Computed values

Task: estimate the rev-vdW-DF2 result for a lone S ad-atom directly on RuAl(110), with no layer in between.
Answer: d_min(adatom–Al) at the saddle point of the lowest-energy hopping path 2.27 Å, saddle-point height over the outermost atom of the clean surface, lowest-energy hopping path 1.75 Å, q_Bader at the saddle point of the easiest hop -0.91 e and unsigned Hirshfeld spin moment of the adatom in the transition state for the easiest hop 0.00 Bohr magnetons

Q: What does DFT-PBEsol give for a single Co adatom on Al(111) with Co in a quarter of its top layer (remark: a lower site may have been missed; the adatom is metastable, as it's lower once it enters or rearranges the surface; the adatom is partly embedded, or the surface buckles under it; probably depends on the cell's size; the clean slab's structure differs between functionals; the added element's arrangement is assumed)?
A: The shortest distance to an Al atom at the most stable adsorption site is 2.27 Å, the perpendicular height over the clean surface's highest atom, in the most favorable site is -0.93 Å, the atoms-in-molecules (AIM) charge at the lowest-energy site is -2.43 e and the unsigned Hirshfeld spin moment of the adatom in its ground-state adsorption site is 0.00 Bohr magnetons.